Simulation summary

β-N4Si3, complex formed by antisite silicon on the nitrogen sublattice and oxygen incorporated on the nitrogen sublattice, minimum-energy configuration at every charge state by r2SCAN meta-GGA (remark: not checked against measurements) → lowest eigenvalue of the elastic dipole tensor in charge state 0 (positive for lattice expansion) 3.2 eV, median of the three elastic dipole tensor eigenvalues for the defect with charge 0 (positive when the crystal tends to expand) 21.7 eV, maximum eigenvalue of the elastic dipole tensor Pij for q = 0 (positive = expansive) 27.3 eV